compound  space group  method  result
CsAcTiS4  P21/m  r2SCAN+rVV10  electrons per atom (filled shells, Cs 5p) 6.0; band centre from the valence band top (filled shells, Cs 5p) -7.14 eV; electrons per atom (filled shells, Ac 6d) 1.8; electrons per atom (filled shells, Ac 5f) 0.5; band centre from the valence band top (filled shells, Ac 5f) -2.85 eV; electrons per atom (filled shells, Ti 3d) 2.7
MnLi2SiS4  I-4  r²SCAN  field gradient Vzz (Mn) -0.67 ×10²¹ V/m²; field gradient's asymmetry (Mn) 0.00; quadrupole coupling size (Mn) 5.37 MHz; highest NQR line (Mn) 1.61 MHz; field gradient Vzz (Si) 0.17 ×10²¹ V/m²; field gradient's asymmetry (Si) 0.00
Ga2Pt3La  P6/mmm  r²SCAN  permittivity at 633 nm (ε1) -1.5; permittivity at 633 nm (ε2) 13
Pt2IrMg3Y3  P-62m  r²SCAN  permittivity at 633 nm (ε1) -7.8; permittivity at 633 nm (ε2) 18
Al6CuMn5  Cmmm  r2SCAN + spin-orbit coupling  spin magnetisation 0.20 T
ScRhPdAl  F-43m  r²SCAN  absorption of a small sphere in water (400 to 700 nm) 21 μm²/μm³; absorption of a small sphere in water (700 to 1350 nm) 7.5 μm²/μm³
RhMgCuO4  Imma  r2SCAN+U  plasma frequency 1.41 eV; rms Fermi velocity 1.80 ×10⁵ m/s; resistivity times mean free path 46.2 ×10⁻¹⁶ Ω m²; lowest plasma frequency 1.04 eV; highest plasma frequency 1.93 eV; resistivity times mean free path along best axis 25.2 ×10⁻¹⁶ Ω m²
NiBi2GeO6  R3  r2SCAN+U  volume 12.0 Å³/atom
Ta6W  R-3  r²SCAN  resistivity times mean free path along worst axis 6.58 ×10⁻¹⁶ Ω m²
ZnScSi  Pnma  r²SCAN  states at the Fermi level per eV per atom of its element (Sc 3d) 1.22; states at the Fermi level per eV per atom of its element (Zn 3d) 0.016; states at the Fermi level per eV per atom of its element (Si 3p) 0.12
Ba3Sr3Sb2N2  P63/mmc  r2SCAN+rVV10  bulk over shear modulus 1.26; longitudinal sound speed 4.03 km/s; transverse sound speed 2.50 km/s; mean sound speed 2.76 km/s; Debye temperature 264 K; minimum lattice thermal conductivity 0.52 W/(m K)
Cu4Dy3Ge4  Immm  r²SCAN  unscreened plasma energy of free electrons 3.22 eV; least unscreened plasma energy over polarisations 2.55 eV; lowest plasmon 15.89 eV; sunlight absorbed by an opaque piece 51 %; daylight through a 10 nm film 28 %; width of hyperbolic range 0.00 eV